W2CoIr in Pmma, orthorhombic, (1,1) superlattice by GGA-PBEsol -> density of states within about 0.4 eV of the Fermi level 0.809 states/eV per atom